Computed values

When Mg at the Cu(111)/Ta2N(0001) coincidence interface (trigonal Ta2N, Ta-terminated) (one solute atom per 0.72 nm², matched at 13:9 surface cells, rotated by 13.9°, Ta2N strained by -1.2% and -1.2%) is calculated with RPBE (remark: the same calculation in r2SCAN missed its lab check; an idealized interface, with no sites tried inside the Ta2N; the conductor would break within itself first), the Rice-Wang change in work of separation per solute atom, solute on the Cu fracture surface (negative if embrittling) is -0.16 eV. When K segregated at the Σ7 (321)[-111] symmetric tilt grain boundary in fcc Au (one solute atom per 0.95 nm²) is calculated with DFT (PBEsol) (remark: only its sign in r2SCAN was checked against measurements), the change in Griffith work of interfacial separation per solute atom (Rice-Wang, negative if embrittling), solute at the energetically preferred site on either fracture surface is -2.12 eV. We ran DFT (PBEsol) on As_Si substitutional defect at the coincidence-site interface of tetragonal-phase MoSi2(110) and Ta-terminated WC-structured TaN(0001) (one solute atom per 0.71 nm², matched at 4:9 surface cells, rotated by 0.1°, TaN strained by 2.8% and 2.5%) (remark: the same calculation in r2SCAN missed its lab check; an idealized interface, with no sites tried inside the TaN; the conductor would break within itself first) and found that its solute-induced change in the work of separation per solute atom in the Rice-Wang model, solute on the MoSi2 side after fracture (negative = embrittling) is -0.43 eV. When cobalt at the coincidence interface joining Ru(0001) to β-Si3N4(0001) (one solute atom per 1.58 nm², matched at 25:3 surface cells, rotated by 30°, Si3N4 strained by 2.6% and 2.6%) is calculated with DFT (PBEsol) (remark: the same calculation in r2SCAN missed its lab check; an idealized interface, with no sites tried inside the Si3N4), the Rice-Wang change in work of separation per solute atom, solute on the Ru fracture surface (negative if embrittling) is 0.62 eV. When B-for-Si substitution at the Σ5 (310)[001] STGB of fluorite CoSi2 (one solute atom per 0.89 nm²) is calculated with DFT (PBEsol) (remark: not checked against measurements; the fracture surfaces are metastable), the change in Griffith work of interfacial separation per solute atom (Rice-Wang, negative if embrittling), solute at the energetically preferred site on either fracture surface is -0.37 eV. When interstitial H at the coincidence interface of Al-terminated θ-CuAl2(001) with TiN(001) (one solute atom per 0.72 nm², matched at 1:4 surface cells, rotated by 0°, TiN strained by 0.3% and 0.3%) is calculated with DFT (r2SCAN) (remark: this method missed its lab check; an idealized interface, with no sites tried inside the TiN), the solute-induced change in the work of separation per solute atom in the Rice-Wang model, solute on the TiN side after fracture (negative = embrittling) is 0.27 eV and the segregation-induced change in W_sep per unit area (solute staying on the TiN fracture surface) is 0.06 J m-2. When P substituting for Ru at the coincidence interface of RuAl(110) with Si-terminated 3C-SiC(111) (one solute atom per 1.64 nm², matched at 13:20 surface cells, rotated by 16.1°, SiC strained by 0.8% and -1.3%) is calculated with DFT (r2SCAN) (remark: this method missed its lab check; an idealized interface, with no sites tried inside the SiC; the host has moments that may be an artifact), the solute-induced change in the work of separation per solute atom in the Rice-Wang model, solute on the RuAl side after fracture (negative = embrittling) is -1.11 eV and the segregation-induced change in W_sep per unit area (solute staying on the RuAl fracture surface) is -0.11 J m-2. We ran DFT (PBEsol) on B replacing Si at the (101) twin boundary in C54-phase TiSi2 (one solute atom per 0.80 nm², with a the shortest axis and c the longest) (remark: not checked against measurements) and found that its Rice-Wang ΔW_sep per solute, no solute migration to a better surface site after cleavage (< 0 embrittling) is -0.17 eV. When F impurity at the coincidence interface of (111)-oriented Cu and (0001)-oriented Ru (one solute atom per 0.72 nm², matched at 13:12 surface cells, rotated by 16.1°, Ru strained by -2.7% and -2.7%) is calculated with RPBE (remark: the same calculation in r2SCAN missed its lab check; an idealized interface, with no sites tried inside the Ru; the conductor would break within itself first), the Rice-Wang change in work of separation per solute atom, solute on the Cu fracture surface (negative if embrittling) is -1.81 eV. When Zr at the coincidence interface of Cu(111) with O-terminated α-quartz SiO2(0001) (one solute atom per 0.66 nm², matched at 4:1 surface cells, rotated by 0°, SiO2 strained by 2.8% and 2.8%) is calculated with DFT (PBEsol) (remark: the same calculation in r2SCAN missed its lab check; an idealized interface, with no sites tried inside the SiO2; the fracture surfaces are metastable; the conductor would break within itself first; the bare oxygen-rich face may have a lower form), the Rice-Wang change in work of separation per solute atom, solute on the Cu fracture surface (negative if embrittling) is 3.49 eV. When Zn solute at the (10-12)[1-210] symmetrical tilt grain boundary in hcp Ru (one solute atom per 0.69 nm²) is calculated with DFT (PBEsol) (remark: only its sign in r2SCAN was checked against measurements), the change in Griffith work of interfacial separation per solute atom (Rice-Wang, negative if embrittling), solute at the energetically preferred site on either fracture surface is -1.25 eV. We ran RPBE on Cl segregant at the N-terminated Mo(110)/TiN(111) coincidence interface (one solute atom per 0.98 nm², matched at 14:13 surface cells, rotated by 0.8°, TiN strained by 0.2% and -2.7%) (remark: the same calculation in r2SCAN missed its lab check; an idealized interface, with no sites tried inside the TiN; the fracture surfaces are metastable) and found that its Rice-Wang change in work of separation per solute atom, solute on the Mo fracture surface (negative if embrittling) is -4.88 eV. We ran DFT (r2SCAN) on the As_Si substitutional defect at the (011) twin boundary in MnP-type NiSi (one solute atom per 0.66 nm²) (remark: not checked against measurements) and found that its change in Griffith work of interfacial separation per solute atom (Rice-Wang, negative if embrittling), solute at the energetically preferred site on either fracture surface is -1.32 eV, its solute-induced change in work of separation, with the solute at its most stable site on either fracture surface is -0.32 J m-2 and its solute segregation energy to the free surface of NiSi, substitutional bulk reference, most favourable site on either fracture surface (negative favours segregation) is -1.41 eV. We ran RPBE on O segregant at the Ti-terminated Al(111)/TiN(111) coincidence interface (one solute atom per 0.90 nm², matched at 13:12 surface cells, rotated by 16.1°, TiN strained by -1.7% and -1.7%) (remark: the same calculation in r2SCAN missed its lab check; an idealized interface, with no sites tried inside the TiN; the fracture surfaces are metastable; the conductor would break within itself first) and found that its Rice-Wang change in work of separation per solute atom, solute on the Al fracture surface (negative if embrittling) is -0.68 eV. We ran DFT (r2SCAN) on interstitial F at the coincidence interface of B20 CoSi(001) with N-terminated TiN(111) (one solute atom per 1.15 nm², matched at 6:15 surface cells, rotated by 0°, TiN strained by 1.5% and -2.4%) (remark: this method missed its lab check; an idealized interface, with no sites tried inside the TiN; may not be fully relaxed; the host has moments that may be an artifact; the interface was relaxed in a higher electronic state) and found that its solute-induced change in the work of separation per solute atom in the Rice-Wang model, solute on the TiN side after fracture (negative = embrittling) is -3.30 eV and its segregation-induced change in W_sep per unit area (solute staying on the TiN fracture surface) is -0.46 J m-2. When Si solute atom at the [1-10]-axis Σ11 symmetric tilt CSL boundary on the (113) plane of fcc Ir (one solute atom per 0.86 nm²) is calculated with DFT (PBEsol) (remark: only its sign in r2SCAN was checked against measurements), the Rice-Wang ΔW_sep per solute, no solute migration to a better surface site after cleavage (< 0 embrittling) is -0.88 eV.